DD-PBE0 gives Bi₂GeO₅ in Cmc2₁, no. 36 a calculated energy band gap of 4.11 eV. Experiment gives Bi2GeO5 (orthorhombic, Cmc21) an optical gap of 3.35 eV (powder, nanostructure, from absorption edge near 370 nm, nanosheet microflowers, UV-vis diffuse reflectance).

DFT-HSE06 predicts that hafnium zirconium oxide (HfZrO₄) in P2₁/m, no. 11 has a calculated energy band gap of 6.11 eV.

HSE12+SOC predicts that intermetallic La₂PdIrIn₄ in Amm2, no. 38 has a calculated energy band gap of 0.00 eV.

DFT-r2SCAN predicts that Se in P3₂21, no. 154 has a calculated energy band gap of 1.65 eV. In experiments on Se (grey selenium), the band gap is 1.8 eV (300 K).

HSE06+D3(BJ) gives indium bismuth sulfide (InBiS) in C2/m, no. 12 a calculated energy band gap of 0.80 eV.

rev-vdW-DF2 gives lanthanum silver cadmium antimonide (LaAgCdSb₂) in P3m1, no. 156 (shear strain of +1.5% between the [112̄0] and [11̄00] directions) a calculated energy band gap of 0.26 eV.

HSE12 predicts that 2H-WSe2 in P63/mmc (+1.8% shear strain between [11-20] and [0001]) has a calculated energy band gap of 1.66 eV. As measured, unstrained WSe2 (P63/mmc) has a band gap of 1.2 eV (indirect).

DFT-HSE06 gives Y2Ag2Ga in Cmmm a calculated energy band gap of 0.00 eV.